First-principles data

tetragonal Ba₂Zn (I4/mmm, No. 139) by PBEsol -> bulk resistivity at room temperature 46 μΩ cm
Hf2CuGa (Fm-3m) by PBEsol -> bulk resistivity at room temperature 46 μΩ cm
Sr3Si5 (P-62m) by r2SCAN -> bulk resistivity at room temperature 84 μΩ cm
AlB2-type TiB2 (P6/mmm) by PBEsol -> bulk resistivity at room temperature 6 μΩ cm; vs experiment: resistivity 9 μΩ cm (298 K, probably sintered sample)
trigonal C₄Nb₂TaW (P3m1, No. 156) by PBEsol -> bulk resistivity at room temperature 43 μΩ cm
tetragonal CaLaSe₂ (P4/mmm, No. 123) by PBEsol -> bulk resistivity at room temperature 16 μΩ cm
trigonal AlC₂TaTi₂ (P3m1, No. 156) by r2SCAN -> bulk resistivity at room temperature 37 μΩ cm
tetragonal AgCdCu (I4mm, No. 107) by r2SCAN -> bulk resistivity at room temperature 5 μΩ cm
hexagonal AlCu₂Zr (P6₃/mmc, No. 194) by PBEsol -> bulk resistivity at room temperature 25 μΩ cm
tetragonal CdPt₃ (P4/mmm, No. 123) by PBEsol -> bulk resistivity at room temperature 14 μΩ cm
tetragonal Sc₂Zn₃Zr (P4/mmm, No. 123) by PBEsol -> bulk resistivity at room temperature 48 μΩ cm
hexagonal CHfSZr (P6₃mc, No. 186) by r2SCAN -> bulk resistivity at room temperature 15 μΩ cm
PtPd3 (P-6m2) by r2SCAN -> bulk resistivity at room temperature 20 μΩ cm
tetragonal Mo₇Ti (P4/mmm, No. 123) by r2SCAN -> bulk resistivity at room temperature 7 μΩ cm
Au3AgCu2 (P4/mmm), on the lattice of Pd3AgCu2 by r2SCAN -> bulk resistivity at room temperature 2 μΩ cm
ZrVW (P4/nmm), on the lattice of TiVW by PBEsol -> bulk resistivity at room temperature 31 μΩ cm